Simulation summary

formula	symmetry	method	C13 [GPa]	C33 [GPa]	C44 [GPa]	maximum spin magnetic moment on a single atom [μ_B]	polycrystalline Poisson's ratio ν (Hill average)	longitudinal acoustic velocity (polycrystalline average) [km/s]
EuCo$_{2}$Si$_{2}$ (europium cobalt silicide)	#139	DFT (r2SCAN)	69.56	136.9	107.5	6.711	0.189	5.705